First-principles data

- 2H-MoSe2 (P63/mmc), Ru on Mo's site: hybrid DFT (HSE06) maximum stable charge state 1 e, lowest thermodynamically stable charge state -1 e
- InAs, sulfur substitutional on arsenic (SAs): hybrid DFT (HSE06) (remark: a further charge may be stable; this method missed its lab check) maximum stable charge state 1 e, lowest thermodynamically stable charge state 0.00 e
- ZnSe, ruthenium interstitial (Ru_i): hybrid DFT (HSE06) (remark: a lower state may be missing; this method missed its lab check) maximum stable charge state 2 e, lowest thermodynamically stable charge state 0.00 e
- rhombohedral AlF3, lanthanum substitutional on aluminum (LaAl): r2SCAN with HSE06 band edges (remark: a further charge may be stable) maximum stable charge state 1 e, lowest thermodynamically stable charge state 0.00 e
- GaAl7N8 (Cm), Hf on Al's site, an ordered alloy, on the 4b site with 4 N neighbours at a mean 1.89 Å: r2SCAN with HSE06 band edges (remark: a further charge may be stable; this method missed its lab check) maximum stable charge state 1 e, lowest thermodynamically stable charge state 0.00 e
- alpha-TeO2 (P4_12_12, no. 92), molybdenum substitutional on tellurium (MoTe): DD-RSH-CAM (remark: a further charge may be stable) maximum stable charge state 2 e, lowest thermodynamically stable charge state -2 e
- BiSbTe3 (P2/m, no. 10), hafnium substitutional on bismuth (HfBi), alloy with an ordered atomic arrangement: r2SCAN+rVV10 with HSE06 band edges (remark: a further charge may be stable; this method missed its lab check) maximum stable charge state 1 e, lowest thermodynamically stable charge state 0.00 e
- hexagonal BN, phosphorus substitutional on nitrogen (PN): r2SCAN+rVV10 with HSE06 band edges maximum stable charge state 1 e